Simulation summary

LAK on r2SCAN geometries run on amorphous ternary oxide containing indium and gallium in a mole ratio of 1 to 5, 108 O atoms, defect-free, quenched sample 7 (remark: such values missed their lab check; a learned potential made the glass) finished: mean size of the quadrupole coupling C_Q of ¹⁷O (over all) = 4.49 MHz, mean size of the quadrupole coupling C_Q of ¹⁷O (over the 89 bonded to 3 metals) = 4.86 MHz, mean size of the quadrupole coupling C_Q of ¹⁷O (over the 19 bonded to 4 metals) = 2.77 MHz